ordered Na1.5Li0.5BeF4 [P21/c] by DFT (r2SCAN) -> volume 10.9 Å³/atom
C16H19N2Sb [P-1] by hybrid DFT (HSE06) -> computed least direct gap 3.05 eV, computed band gap with spin-orbit coupling 3.01 eV, computed least direct gap with spin-orbit coupling 3.04 eV
Y8InS4 [I4/m] by r2SCAN+rVV10 -> mean Bader basin volume (Y) 22.2 Å³, mean Bader basin volume (In) 46.2 Å³, mean Bader basin volume (S) 26.0 Å³
LaAl11 [I41/amd] by DFT (r2SCAN) -> formation energy -0.12 eV/atom